cyclo[C(O)CH2CHCHCHCHCH2CH]* + * → cyclo[C(O)CH2CHCHCHCHCHCH]* + H* over Cu(111) / rev-vdW-DF2 / C-H bond length in the transition state (breaking bond) 1.62 Å / imaginary frequency of the transition state (magnitude, rigid slab) 1123 cm-1 / net adsorbate charge at the transition state from Bader analysis -0.80 e / ZPE difference between transition state and initial state -0.19 eV
*CHC(C)O → *CC(C)O + *H over Ru(10-15) / rev-vdW-DF2 / C-H bond length in the transition state (breaking bond) 1.66 Å / imaginary frequency of the transition state (magnitude, rigid slab) 798 cm-1 / net adsorbate charge at the transition state from Bader analysis -1.36 e / ZPE difference between transition state and initial state -0.16 eV
cyclo[CH(O)CHCH2CH2CHCH]* + * → cyclo[CH(O)CHCH2CHCHCH]* + H* over Ir(111) / rev-vdW-DF2 / C-H bond length in the transition state (breaking bond) 1.45 Å / imaginary frequency of the transition state (magnitude, rigid slab) 715 cm-1 / net adsorbate charge at the transition state from Bader analysis -0.42 e / ZPE difference between transition state and initial state -0.11 eV
the reaction CH3* → CH2* + H* on Rh(111) / rev-vdW-DF2 / C-H bond length in the transition state (breaking bond) 1.58 Å / imaginary frequency of the transition state (magnitude, rigid slab) 795 cm-1 / net adsorbate charge at the transition state from Bader analysis -0.20 e / ZPE difference between transition state and initial state -0.12 eV
*CH3CH2CH2CH2 → *CH3CH2CH2CH + *H over Mo(110) / rev-vdW-DF2 / C-H bond length in the transition state (breaking bond) 1.63 Å / imaginary frequency of the transition state (magnitude, rigid slab) 1059 cm-1 / net adsorbate charge at the transition state from Bader analysis -0.77 e / ZPE difference between transition state and initial state -0.17 eV
loss of one H atom from adsorbed CH3CH(CH3)CH(CH3)CH3 to the surface, forming CH3CH(CH3)C(CH3)CH3* and H*, on Al-terminated RuAl(100) / rev-vdW-DF2 / C-H bond length in the transition state (breaking bond) 1.61 Å / imaginary frequency of the transition state (magnitude, rigid slab) 1267 cm-1 / net adsorbate charge at the transition state from Bader analysis -0.74 e / ZPE difference between transition state and initial state -0.17 eV
CH3CH2C* → CH3CHC* + H* on the Ni/Si-terminated NiSi(010) surface (lattice parameters b < a < c) / rev-vdW-DF2 / C-H bond length in the transition state (breaking bond) 1.52 Å / imaginary frequency of the transition state (magnitude, rigid slab) 860 cm-1 / net adsorbate charge at the transition state from Bader analysis -1.43 e / ZPE difference between transition state and initial state -0.16 eV
the reaction (EtCp)* → cyclo[C(CHCH3)CHCHCHCH]* + H* on Si-terminated CoSi2(111) / rev-vdW-DF2 (remark: the barrier may be too low, as DFT didn't follow the whole path) / C-H bond length in the transition state (breaking bond) 1.79 Å / imaginary frequency of the transition state (magnitude, rigid slab) 312 cm-1 / net adsorbate charge at the transition state from Bader analysis -1.43 e / ZPE difference between transition state and initial state -0.18 eV
*CH3CH(C)NCHCNCCH2 → *CH3CH(C)NCHCNCCH + *H over Ni(111) / rev-vdW-DF2 (remark: close to its periodic image, so may depend on the cell's size) / C-H bond length in the transition state (breaking bond) 1.65 Å / imaginary frequency of the transition state (magnitude, rigid slab) 908 cm-1 / net adsorbate charge at the transition state from Bader analysis -1.12 e / ZPE difference between transition state and initial state -0.13 eV
reaction Ti(N(CH3)2)2* → Ti(CH3NCH2)(N(CH3)2)* + H* on Al-terminated Al3Ti(110) / rev-vdW-DF2 (remark: the barrier may be too low, as DFT didn't follow the whole path) / C-H bond length in the transition state (breaking bond) 1.57 Å / imaginary frequency of the transition state (magnitude, rigid slab) 974 cm-1 / net adsorbate charge at the transition state from Bader analysis -0.85 e / ZPE difference between transition state and initial state -0.13 eV
elementary step CH2OH* → CHOH* + H* on the Ni-terminated (100) surface of δ-Ni2Si (axes b < a < c) / rev-vdW-DF2 / C-H bond length in the transition state (breaking bond) 1.76 Å / imaginary frequency of the transition state (magnitude, rigid slab) 545 cm-1 / net adsorbate charge at the transition state from Bader analysis -0.19 e / ZPE difference between transition state and initial state -0.15 eV
the reaction Ni(CH2CHCH2)(Cp)* → Ni(cyclo[CCHCHCHCH])(CH2CHCH2)* + H* on Al/Ni-terminated NiAl(110) precovered with 12.8 Al per nm², 0.94 nm² cell / rev-vdW-DF2 / C-H bond length in the transition state (breaking bond) 1.53 Å / imaginary frequency of the transition state (magnitude, rigid slab) 1114 cm-1 / net adsorbate charge at the transition state from Bader analysis -0.91 e / ZPE difference between transition state and initial state -0.20 eV
*CH3N(CH3)CH2CN(CH)CH3 → *CH3N(CH2)CH2CN(CH)CH3 + *H on the Al/Co-terminated CoAl(110) facet / rev-vdW-DF2 / C-H bond length in the transition state (breaking bond) 1.45 Å / imaginary frequency of the transition state (magnitude, rigid slab) 851 cm-1 / net adsorbate charge at the transition state from Bader analysis -0.97 e / ZPE difference between transition state and initial state -0.16 eV
*CH3N(CH2)CHCN(CH3)CH3 → *CH3N(CH)CHCN(CH3)CH3 + *H over Co(0001) / rev-vdW-DF2 / C-H bond length in the transition state (breaking bond) 1.65 Å / imaginary frequency of the transition state (magnitude, rigid slab) 843 cm-1 / net adsorbate charge at the transition state from Bader analysis -0.85 e / ZPE difference between transition state and initial state -0.14 eV